[r2SCAN] ZnO in P63mc: average electron effective mass = 0.18 m0 [measured: ZnO (hexagonal, P63mc): electron mass 0.27 m_e (300 K)]
[LDA] LiCO2 in No. 14: average electron effective mass = 2.18 m0
[PBE] KScSn2O6 in No. 25: average electron effective mass = 0.29 m0
[PBEsol] Si5GeN8 in No. 9: average electron effective mass = 0.51 m0
[PBE] NaLiTaNbO6 in R3: average electron effective mass = 1.09 m0
[PBE] B4PN3 in No. 215: average electron effective mass = 0.35 m0
[PBE] MgSiO3 in Cm: average electron effective mass = 0.43 m0
[PBEsol] La2ScInO6 in P21/c, -2.4% biaxial strain in the (001) plane: average electron effective mass = 1.01 m0
[PBEsol] La2ZrTiO7 in No. 36: average electron effective mass = 1.93 m0
[r2SCAN] In2Ge2O7 in No. 227, -0.5% biaxial strain in the (110) plane: average electron effective mass = 0.23 m0
[LDA] Sb4Se3S3 in No. 31, -2.4% biaxial strain in the (010) plane (remark: doubtful: the k-points may have missed a band edge, or a crossing of bands): average electron effective mass = 0.34 m0
[PBEsol] Cs2FBr in No. 127: average electron effective mass = 0.37 m0